Calculated properties

Compound & Case & Method & Remark & Result \\
\hline
fluorinated silicate glass (SiOF) containing 7 at.% F (Si$_{36}$F$_8$O$_{68}$ cell) & one N2 molecule & transition-state theory on r2SCAN+rVV10 & not checked against measurements; the glass is a bond-switching model; uncertain by an order of magnitude or more; a real film may be far more permeable & log10 of the permeability in mol/(m s Pa) (dilute gas, 25 °C, median over 5 cells) -24.4; log10 of the permeability in mol/(m s Pa) (dilute gas, 200 °C, median over 5 cells) -20.8; log10 of the permeability in mol/(m s Pa) (dilute gas, 400 °C, median over 5 cells) -19.0; log10 of the permeability in mol/(m s Pa) (dilute gas, 900 °C, median over 5 cells) -17.0 \\
OSG (SiCOH) with two methyl groups per three Si atoms (modeled as Si$_{27}$C$_{18}$O$_{45}$H$_{54}$) & one CH4 molecule & transition-state theory on PBE0-D3(BJ) on r2SCAN+rVV10 geometries & not checked against measurements; the glass is a bond-switching model; uncertain by an order of magnitude or more; a real film may be far more permeable; in some cells the gas only turns or shifts at the saddle, or one of the path's saddles is unconfirmed, so the barrier may be too low, or a lower path may be missing, or the top is approximate, as no saddle converged, or what the saddle joins is unconfirmed, or the barrier is only a lower bound for its path & log10 of the permeability in mol/(m s Pa) (dilute gas, 25 °C, median over 5 cells) -17.9; log10 of the permeability in mol/(m s Pa) (dilute gas, 200 °C, median over 5 cells) -16.5; log10 of the permeability in mol/(m s Pa) (dilute gas, 400 °C, median over 5 cells) -15.8 \\
SiO$_2$ (amorphous, Si:OH = 6:1, model formula Si$_{36}$O$_{75}$H$_6$) & one CO2 molecule, at the migration bottleneck of one glass model, inside a ring with 9 Si and 9 O members, centred 1.22 Å from the nearest atom before gas insertion, tightest contact 2.44 Å from guest C to host O & transition-state theory on r2SCAN+rVV10 & not checked against measurements; the glass is a bond-switching model; a lower path may be missing; uncertain by an order of magnitude or more; a real film may be far more permeable & log10 of the permeability in mol/(m s Pa) (that cell's, dilute gas, 200 °C) -28.8; log10 of the permeability in mol/(m s Pa) (that cell's, dilute gas, 400 °C) -24.9 \\
amorphous SiBCN with 8 at.% H (Si$_{28}$B$_{24}$N$_{54}$C$_8$H$_{10}$ model) & one NH3 molecule & transition-state theory on PBE0-D3(BJ) on r2SCAN+rVV10 geometries & not checked against measurements; the glass is a bond-switching model; may hold only below about 10^-8 Pa; for the intact gas, which may also react with the glass; uncertain by an order of magnitude or more; a real film may be far more permeable; in some cells the gas only turns or shifts at the saddle, or the barrier is only a lower bound for its path, or a lower path may be missing, or counted from a lower form of the glass & log10 of the permeability in mol/(m s Pa) (dilute gas, 25 °C, median over 5 cells) -25.7 \\
amorphous silicon oxycarbide with 9% C and no H (modelled as Si42C10O64) & one HCl molecule, at one cell's bottleneck, in a ring of 7 Si and 7 O atoms, centred 2.33 Å from the nearest atom of the undisturbed glass, closest contact H to O 2.19 Å & transition-state theory on r2SCAN+rVV10 & not checked against measurements; the glass is a bond-switching model; for the intact gas, which may also react with the glass; uncertain by an order of magnitude or more; a real film may be far more permeable & log10 of the permeability in mol/(m s Pa) (that cell's, dilute gas, 200 °C) -27.5; log10 of the permeability in mol/(m s Pa) (that cell's, dilute gas, 400 °C) -23.8; log10 of the permeability in mol/(m s Pa) (that cell's, dilute gas, 900 °C) -19.9 \\
amorphous SiOCN with 11 at.% H (Si$_{40}$O$_{40}$N$_{18}$C$_{10}$H$_{14}$ model) & one HCl molecule, at the bottleneck of one simulation cell, within a ring of 7 Si, 2 N and 5 O, centered 1.75 Å from the nearest atom of the unperturbed glass, shortest contact H···O 1.84 Å & transition-state theory on r2SCAN+rVV10 & not checked against measurements; the glass is a bond-switching model; may hold only below about 10^3 Pa; for the intact gas, which may also react with the glass; uncertain by an order of magnitude or more; a real film may be far more permeable & log10 of the permeability in mol/(m s Pa) (that cell's, dilute gas, 25 °C) -61.3 \\
a-SiCN:H with 39 at.% H (modeled as Si$_{36}$N$_{22}$C$_{28}$H$_{54}$) & one Ar atom & transition-state theory on r2SCAN on r2SCAN+rVV10 geometries & not checked against measurements; the glass is a bond-switching model; uncertain by an order of magnitude or more; a real film may be far more permeable; in some cells the top is approximate, as no saddle converged & log10 of the permeability in mol/(m s Pa) (dilute gas, 25 °C, median over 5 cells) -28.1; log10 of the permeability in mol/(m s Pa) (dilute gas, 200 °C, median over 5 cells) -22.9; log10 of the permeability in mol/(m s Pa) (dilute gas, 400 °C, median over 5 cells) -20.3 \\
Si$_{32}$P$_4$O$_{74}$ supercell representing PSG with Si/P = 8 & one He atom, at the migration bottleneck of one glass model, inside a ring with 6 Si and 6 O members, centred 2.11 Å from the nearest atom before gas insertion, tightest contact 2.29 Å from guest He to host O & transition-state theory on r2SCAN+rVV10 & not checked against measurements; the glass is a bond-switching model; uncertain by an order of magnitude or more; a real film may be far more permeable & log10 of the permeability in mol/(m s Pa) (that cell's, dilute gas, 25 °C) -18.2; log10 of the permeability in mol/(m s Pa) (that cell's, dilute gas, 200 °C) -16.4; log10 of the permeability in mol/(m s Pa) (that cell's, dilute gas, 400 °C) -15.4; log10 of the permeability in mol/(m s Pa) (that cell's, dilute gas, 900 °C) -14.4 \\
Si$_{30}$C$_{10}$O$_{55}$H$_{30}$ model of organosilicate glass (SiCOH) with a methyl-to-silicon ratio of 1:3 & one Xe atom & transition-state theory on r2SCAN+rVV10 & not checked against measurements; the glass is a bond-switching model; uncertain by an order of magnitude or more; a real film may be far more permeable; in some cells the top is approximate, as no saddle converged & log10 of the permeability in mol/(m s Pa) (dilute gas, 25 °C, median over 5 cells) -29.4; log10 of the permeability in mol/(m s Pa) (dilute gas, 200 °C, median over 5 cells) -23.8; log10 of the permeability in mol/(m s Pa) (dilute gas, 400 °C, median over 5 cells) -20.9 \\
low-density amorphous SiO$_2$ & one CH4 molecule & transition-state theory on r2SCAN+rVV10 & not checked against measurements; the glass is a bond-switching model; uncertain by an order of magnitude or more; a real film may be far more permeable & log10 of the permeability in mol/(m s Pa) (dilute gas, 25 °C, median over 5 cells) -17.1; log10 of the permeability in mol/(m s Pa) (dilute gas, 200 °C, median over 5 cells) -16.0; log10 of the permeability in mol/(m s Pa) (dilute gas, 400 °C, median over 5 cells) -15.4; log10 of the permeability in mol/(m s Pa) (dilute gas, 900 °C, median over 5 cells) -14.6 \\
non-crystalline Si$_2$N$_2$O & one Kr atom & transition-state theory on PBE0-D3(BJ) on r2SCAN+rVV10 geometries & not checked against measurements; a learned potential made the glass; uncertain by an order of magnitude or more; a real film may be far more permeable & log10 of the permeability in mol/(m s Pa) (dilute gas, 25 °C, median over 5 cells) -120.0; log10 of the permeability in mol/(m s Pa) (dilute gas, 200 °C, median over 5 cells) -81.1; log10 of the permeability in mol/(m s Pa) (dilute gas, 400 °C, median over 5 cells) -61.4; log10 of the permeability in mol/(m s Pa) (dilute gas, 900 °C, median over 5 cells) -41.5 \\
hybrid organosilica glass (SiCOH) with CH$_2$ substituted for one in four bridging oxygens (simulation cell Si$_{32}$C$_{16}$O$_{48}$H$_{32}$) & one N2 molecule & transition-state theory on PBE0-D3(BJ) on r2SCAN+rVV10 geometries & not checked against measurements; the glass is a bond-switching model; uncertain by an order of magnitude or more; a real film may be far more permeable; in some cells the top is approximate, as no saddle converged & log10 of the permeability in mol/(m s Pa) (dilute gas, 25 °C, median over 5 cells) -25.1; log10 of the permeability in mol/(m s Pa) (dilute gas, 200 °C, median over 5 cells) -21.1; log10 of the permeability in mol/(m s Pa) (dilute gas, 400 °C, median over 5 cells) -19.2 \\
non-crystalline Al$_3$O$_3$N & one Ar atom & transition-state theory on r2SCAN+rVV10 & not checked against measurements; a learned potential made the glass; uncertain by an order of magnitude or more; a real film may be far more permeable; in some cells one of the path's saddles is unconfirmed, so the barrier may be too low, or a lower path may be missing & log10 of the permeability in mol/(m s Pa) (dilute gas, 25 °C, median over 5 cells) -108.2; log10 of the permeability in mol/(m s Pa) (dilute gas, 200 °C, median over 5 cells) -73.5; log10 of the permeability in mol/(m s Pa) (dilute gas, 400 °C, median over 5 cells) -55.8 \\
non-crystalline TiO$_2$ & one Ar atom, at the migration bottleneck of one glass model, inside a ring with 5 Ti and 5 O members, centred 1.46 Å from the nearest atom before gas insertion, tightest contact 2.40 Å from guest Ar to host O & transition-state theory on r2SCAN+rVV10 & not checked against measurements; a learned potential made the glass; bonds of the glass change; a lower path may be missing; uncertain by an order of magnitude or more; a real film may be far more permeable & log10 of the permeability in mol/(m s Pa) (that cell's, dilute gas, 25 °C) -87.9; log10 of the permeability in mol/(m s Pa) (that cell's, dilute gas, 200 °C) -60.7; log10 of the permeability in mol/(m s Pa) (that cell's, dilute gas, 400 °C) -47.0 \\
non-crystalline Al$_2$O$_3$ & one N2 molecule & transition-state theory on rev-vdW-DF2 on r2SCAN+rVV10 geometries & not checked against measurements; a learned potential made the glass; for the intact gas, which may also react with the glass; uncertain by an order of magnitude or more; a real film may be far more permeable; in some cells a lower path may be missing, or the gas is partly an ion, which semilocal DFT favours, or one of the path's saddles is unconfirmed, so the barrier may be too low, or the gas only turns or shifts at the saddle & log10 of the permeability in mol/(m s Pa) (dilute gas, 25 °C, median over 5 cells) -104.8; log10 of the permeability in mol/(m s Pa) (dilute gas, 200 °C, median over 5 cells) -71.9; log10 of the permeability in mol/(m s Pa) (dilute gas, 400 °C, median over 5 cells) -55.2 \\
non-crystalline Al$_2$SiO$_5$ & one H2 molecule, at the bottleneck of one simulation cell, within a ring of 3 Al, 3 Si and 6 O, centered 1.82 Å from the nearest atom of the unperturbed glass, shortest contact H···O 2.24 Å & transition-state theory on r2SCAN+rVV10 & not checked against measurements; a learned potential made the glass; bonds of the glass change; uncertain by an order of magnitude or more; a real film may be far more permeable & log10 of the permeability in mol/(m s Pa) (that cell's, dilute gas, 25 °C) -33.9; log10 of the permeability in mol/(m s Pa) (that cell's, dilute gas, 200 °C) -26.3; log10 of the permeability in mol/(m s Pa) (that cell's, dilute gas, 400 °C) -22.5; log10 of the permeability in mol/(m s Pa) (that cell's, dilute gas, 900 °C) -18.5 \\